Simulation summary

Task: estimate the DFT-r2SCAN result for ZrTaC2 (R-3m).
Answer: volume 12.0 A^3/atom

Task: estimate the DFT-r2SCAN result for Sr2CuSe (P3m1, trigonal).
Answer: volume 31.2 A^3/atom

Task: estimate the DFT-r2SCAN result for LiZr2Pb (F-43m, cubic).
Answer: volume 22.6 A^3/atom

Task: estimate the DFT-r2SCAN result for LiBa5Au (P-6m2, hexagonal).
Answer: volume 51.6 A^3/atom